Simulation summary

* cubic GeTe(110)/Sr₂GeSe₄(100) interface, lattice match 2: r2SCAN+rVV10 with HSE06 band edges valence-band offset (GeTe minus Sr₂GeSe₄) 1.80 eV, conduction-band offset (GeTe minus Sr₂GeSe₄) -0.547 eV
* TiNiSn(110)/cubic BN(110) interface: r2SCAN+rVV10 with HSE06 band edges valence-band offset (TiNiSn minus BN) 2.32 eV, conduction-band offset (TiNiSn minus BN) -2.88 eV
* R-3m KErS2(0001) on P63mc ZnS(0001)A [4H polytype]: r2SCAN+rVV10 with HSE06 band edges (remark: 4f levels left out) valence-band offset (KErS₂ minus ZnS) 2.94 eV, conduction-band offset (KErS₂ minus ZnS) 2.70 eV
* AcOCl(001)/AgLaOS(001) interface: r2SCAN+rVV10 with HSE06 band edges valence-band offset (AcOCl minus AgLaOS) -3.28 eV, conduction-band offset (AcOCl minus AgLaOS) 0.0212 eV
* CaCd₂P₂(0001)/tetragonal HfO₂(001) interface, lattice match 2: r2SCAN+rVV10 with HSE06 band edges valence-band offset (CaCd₂P₂ minus HfO₂) 4.24 eV, conduction-band offset (CaCd₂P₂ minus HfO₂) -0.450 eV
* CuBr(110)/Sr₃As₄(010) interface: r2SCAN+rVV10 with HSE06 band edges valence-band offset (CuBr minus Sr₃As₄) -0.894 eV, conduction-band offset (CuBr minus Sr₃As₄) 0.163 eV
* P21/c LaTaO4(100) on Fd-3m Si(110): r2SCAN+rVV10 with HSE06 band edges valence-band offset (LaTaO₄ minus Si) -4.06 eV, conduction-band offset (LaTaO₄ minus Si) -0.179 eV
* CaZn₂P₂(0001)/LaOS(110) interface: r2SCAN+rVV10 with HSE06 band edges valence-band offset (CaZn₂P₂ minus LaOS) -0.154 eV, conduction-band offset (CaZn₂P₂ minus LaOS) -1.17 eV
* AlInAs₂(100) [zincblende (110)]/KI(110) interface: r2SCAN+rVV10 with HSE06 band edges valence-band offset (AlInAs₂ minus KI) 2.13 eV, conduction-band offset (AlInAs₂ minus KI) -1.18 eV
* MgO₂H₂(0001)/trigonal SiO₂(101̄0) interface: r2SCAN+rVV10 with HSE06 band edges valence-band offset (MgO₂H₂ minus SiO₂) -0.105 eV, conduction-band offset (MgO₂H₂ minus SiO₂) -1.43 eV
* BaI₂(100)/NaF(100) interface: r2SCAN+rVV10 with HSE06 band edges valence-band offset (BaI₂ minus NaF) 1.77 eV, conduction-band offset (BaI₂ minus NaF) -3.17 eV
* LaOCl(001)/Ge₂As₂Te₅(0001) interface: r2SCAN+rVV10 with HSE06 band edges valence-band offset (LaOCl minus Ge₂As₂Te₅) -3.21 eV, conduction-band offset (LaOCl minus Ge₂As₂Te₅) 1.94 eV